DFT results

a free-standing (-111) film of 6 cation layers cut from monoclinic (P21/c) ZrO2, with 2 H2O taken up on each face, doped with 2 La for Zr and 1 O vacancy per 44 Å² cell, dopants in the outermost cation layer / LDA on r²SCAN+rVV10 geometries (remark: the same calculation in r2SCAN+rVV10 missed its lab check; includes a lasting rearrangement of the host) / segregation energy from the film's middle (negative if favorable) -1.028 eV per La
a free-standing (111) film of 6 cation layers cut from monoclinic (P21/c) Hf0.5Zr0.5O2, Hf and Zr in alternate planes, bare, doped with 1 La for Hf and 1 interstitial H per 49 Å² cell, dopants in the outermost cation layer / r²SCAN+rVV10 (remark: this method missed its lab check) / segregation energy from the film's middle (negative if favorable) -2.783 eV per La